ZrInSn (space group Cmcm), (001) surface, 6.2 Å film by v2-sregTM => work function φ 4.05 eV
Fe2Zr3Si4 (space group C2/m), (010) surface, 7.8 Å film by r²SCAN => work function φ 4.27 eV
Zr₄AlC₂Sb (space group P6̄m2) by r²SCAN => electronic DOS in a window of about ±0.2 eV centered on the Fermi energy 0.358 states/eV per atom
Mg5Au4Ge (space group P4/mmm), neutral Mg vacancy (site 2 of 3), 40-atom cell by GGA-PBEsol => electronic DOS in a window of about ±0.4 eV centered on the Fermi energy 0.281 states/eV per atom
AlBiS₂ (112̄0) surface (space group R3̄m), 10.5-Å-thick slab by HSE => valence band maximum below the vacuum level 5.21 eV
GdRu₄Sn₆ (001) surface (space group I4̄2m), 9.8-Å-thick slab by HSE => work function φ 4.76 eV
SrCaNI (space group P6₃mc), sulfur on the iodine site, substitution level 1/8 by GGA-PBEsol (remark: doubtful: the moment doesn't fit the electron count, so bands are partly filled on this k-mesh) => total spin magnetic moment of the cell 0.896 Bohr magnetons, highest spin moment of any atom 0.262 Bohr magnetons
W₂Ru₃Ir₃ (space group P6̄m2), tantalum on the tungsten site (site 1 of 2), substitution level 1/6 by rMS-RPBEl => electronic DOS in a window of about ±0.4 eV centered on the Fermi energy 0.618 states/eV per atom